Simulation summary

At the HSE06+SOC level, GaSb/In0.625Al0.375P0.375Sb0.625 on GaSb(001) shows an electron barrier from the first layer into the second of 0.041 eV. According to HSE06+SOC, the In₀.₂₅Al₀.₃₁₂₅Ga₀.₄₃₇₅P/InₓAl₁₋ₓP (x = 0.4375) heterojunction, strained to GaAs (001) has an electron barrier from the first layer into the second of -0.011 eV. At the HSE06+SOC level, the In₀.₁₈₇₅Ga₀.₈₁₂₅As₀.₆₂₅Sb₀.₃₇₅/In₀.₃₇₅Ga₀.₆₂₅P₀.₃₇₅Sb₀.₆₂₅ heterojunction, strained to In₀.₇₅Ga₀.₂₅As (001) shows an electron barrier from the first layer into the second of 0.325 eV and a calculated second layer's gap of 0.702 eV. When the interface of GaAs with In0.5Al0.5P is measured, the conduction band offset is 0.31 eV (In0.5Al0.5P's edge is the higher). At the HSE06+SOC level, GaAs/In0.5Al0.5P on GaAs(110) shows an electron barrier from the first layer into the second of 0.185 eV. At the HSE06+SOC level, the In₀.₃₁₂₅Al₀.₆₈₇₅As₀.₁₂₅Sb₀.₈₇₅/AlAs₁₋ₓSbₓ (x = 0.5625) heterojunction, strained to InAs (001) shows an electron barrier from the first layer into the second of -0.243 eV. According to HSE06+SOC, the In₀.₃₁₂₅Ga₀.₆₈₇₅As₀.₃₁₂₅Sb₀.₆₈₇₅/Al₀.₁₈₇₅Ga₀.₈₁₂₅As₀.₀₆₂₅Sb₀.₉₃₇₅ heterojunction, strained to AlSb (001) has an electron barrier from the first layer into the second of 0.407 eV and a calculated first layer's gap of 0.220 eV. At the HSE06+SOC level, the InₓAl₁₋ₓN (x = 0.25)/AlₓGa₁₋ₓN (x = 0.1875) heterojunction, strained to GaN (0001) (remark: the electron barrier from the first layer into the second missed its lab check) shows an electron barrier from the first layer into the second of 0.178 eV. According to HSE06+SOC, the Al₀.₀₆₂₅Ga₀.₉₃₇₅P₀.₆₂₅Sb₀.₃₇₅/Ge heterojunction, strained to GaAs (110) (remark: this method failed a lab check: barrier for electrons) has an electron barrier from the first layer into the second of -0.333 eV. At the HSE06+SOC level, the GaP₁₋ₓSbₓ (x = 0.6875)/InₓGa₁₋ₓAs (x = 0.375) heterojunction, strained to InP (110) shows an electron barrier from the first layer into the second of -0.778 eV and a calculated first layer's gap of 0.924 eV. According to HSE06+SOC, the InAs/In₀.₁₈₇₅Al₀.₀₆₂₅Ga₀.₇₅As₀.₃₇₅Sb₀.₆₂₅ heterojunction, strained to InAs (001) has an electron barrier from the first layer into the second of 0.560 eV and a calculated second layer's gap of 0.423 eV. At the HSE06+SOC level, the In₀.₅₆₂₅Al₀.₄₃₇₅As₀.₁₂₅P₀.₂₅Sb₀.₆₂₅/In₀.₃₁₂₅Al₀.₆₈₇₅P₀.₃₁₂₅Sb₀.₆₈₇₅ heterojunction, strained to GaSb (001) (remark: the electron barrier from the first layer into the second and hole barrier from the first layer into the second missed their lab checks) shows an electron barrier from the first layer into the second of 0.311 eV. At the HSE06+SOC level, the AlₓGa₁₋ₓAs (x = 0.875)/InₓAl₁₋ₓP (x = 0.4375) heterojunction, strained to GaAs (001) shows an electron barrier from the first layer into the second of -0.044 eV. At the HSE06+SOC level, the In₀.₈₇₅Al₀.₁₂₅P₀.₃₁₂₅Sb₀.₆₈₇₅/ZnₓCd₁₋ₓTe (x = 0.8125) heterojunction, strained to CdSe₀.₅Te₀.₅ (110) (remark: this method failed a lab check: barrier for electrons) shows an electron barrier from the first layer into the second of 0.717 eV. At the HSE06+SOC level, InP/AlP0.4375Sb0.5625 on InP(001) (remark: the electron barrier from the first layer into the second and hole barrier from the first layer into the second missed their lab checks) shows an electron barrier from the first layer into the second of 0.463 eV. At the HSE06+SOC level, the InₓAl₁₋ₓN (x = 0.375)/GaN heterojunction, strained to ZnO (0001) (remark: the electron barrier from the first layer into the second missed its lab check) shows an electron barrier from the first layer into the second of 0.343 eV. At the HSE06+SOC level, the InAs₀.₃₇₅P₀.₃₁₂₅Sb₀.₃₁₂₅/InAs₀.₂₅P₀.₃₇₅Sb₀.₃₇₅ heterojunction, strained to GaSb (001) shows an electron barrier from the first layer into the second of 0.085 eV and a calculated first layer's gap of 0.309 eV. At the HSE06+SOC level, the In₀.₀₆₂₅Al₀.₅₆₂₅Ga₀.₃₇₅As/In₀.₄₃₇₅Al₀.₂₅Ga₀.₃₁₂₅P heterojunction, strained to GaAs (001) shows an electron barrier from the first layer into the second of -0.014 eV. At the HSE06+SOC level, Hg0.125Zn0.875S0.5Te0.5/ZnS0.6875Te0.3125 on ZnSe(001) (remark: the hole barrier from the first layer into the second missed its lab check) shows an electron barrier from the first layer into the second of 0.262 eV. At the HSE06+SOC level, the InₓAl₁₋ₓN (x = 0.25)/GaN heterojunction, strained to GaN (0001) (remark: the electron barrier from the first layer into the second missed its lab check) shows an electron barrier from the first layer into the second of -0.030 eV. At the HSE06+SOC level, the Al₀.₃₁₂₅Ga₀.₆₈₇₅As₀.₂₅Sb₀.₇₅/InₓGa₁₋ₓAs (x = 0.9375) heterojunction, strained to In₀.₉₃₇₅Ga₀.₀₆₂₅As (110) shows an electron barrier from the first layer into the second of -0.941 eV and a calculated first layer's gap of 0.867 eV. According to HSE06+SOC, the In₀.₂₅Al₀.₇₅As₀.₃₇₅P₀.₆₂₅/AlₓGa₁₋ₓAs (x = 0.5) heterojunction, strained to In₀.₅₆₂₅Al₀.₄₃₇₅P (001) has an electron barrier from the first layer into the second of 0.293 eV. According to HSE06+SOC, the In₀.₈₁₂₅Ga₀.₁₈₇₅As₀.₀₆₂₅P₀.₉₃₇₅/In₀.₄₃₇₅Al₀.₅₆₂₅As₀.₅P₀.₅ heterojunction, strained to InP (001) has an electron barrier from the first layer into the second of 0.481 eV. According to HSE06+SOC, the AlAs₁₋ₓSbₓ (x = 0.3125)/GaP₁₋ₓSbₓ (x = 0.6875) heterojunction, strained to AlAs₀.₅₆₂₅Sb₀.₄₃₇₅ (001) has an electron barrier from the first layer into the second of -0.005 eV and a calculated second layer's gap of 0.928 eV. According to HSE06+SOC, In0.5Al0.5As0.875P0.125/AlP0.4375Sb0.5625 on InP(001) (remark: the electron barrier from the first layer into the second and hole barrier from the first layer into the second missed their lab checks) has an electron barrier from the first layer into the second of 0.210 eV. At the HSE06+SOC level, the Al₀.₄₃₇₅Ga₀.₅₆₂₅As₀.₇₅P₀.₂₅/InₓAl₁₋ₓP (x = 0.4375) heterojunction, strained to GaAs (001) shows an electron barrier from the first layer into the second of -0.126 eV. At the HSE06+SOC level, the InₓAl₁₋ₓN (x = 0.3125)/GaN heterojunction, strained to In₀.₃₁₂₅Al₀.₆₈₇₅N (10−10) (remark: the electron barrier from the first layer into the second missed its lab check) shows an electron barrier from the first layer into the second of 0.136 eV. At the HSE06+SOC level, the In₀.₄₃₇₅Ga₀.₅₆₂₅P₀.₃₁₂₅Sb₀.₆₈₇₅/GaSb heterojunction, strained to GaSb (001) shows an electron barrier from the first layer into the second of 0.236 eV and a calculated first layer's gap of 0.467 eV. According to HSE06+SOC, In0.5Al0.3125Ga0.1875P/AlAs0.8125P0.1875 on GaAs(001) has an electron barrier from the first layer into the second of -0.251 eV. At the HSE06+SOC level, the InP₁₋ₓSbₓ (x = 0.3125)/GaSb heterojunction, strained to GaSb (001) shows an electron barrier from the first layer into the second of 0.435 eV and a calculated first layer's gap of 0.573 eV. According to HSE06+SOC, the In₀.₅₆₂₅Al₀.₄₃₇₅As₀.₃₁₂₅Sb₀.₆₈₇₅/In₀.₂₅Al₀.₇₅As₀.₁₂₅Sb₀.₈₇₅ heterojunction, strained to GaSb (001) has an electron barrier from the first layer into the second of 0.442 eV. According to HSE06+SOC, the InₓAl₁₋ₓP (x = 0.4375)/GaAs₁₋ₓPₓ (x = 0.25) heterojunction, strained to GaAs (001) has an electron barrier from the first layer into the second of -0.019 eV. According to HSE06+SOC, the GaSb/In₀.₃₇₅Al₀.₂₅Ga₀.₃₇₅As₀.₂₅Sb₀.₇₅ heterojunction, strained to InAs₀.₈₇₅P₀.₁₂₅ (001) has an electron barrier from the first layer into the second of -0.097 eV and a calculated second layer's gap of 0.696 eV.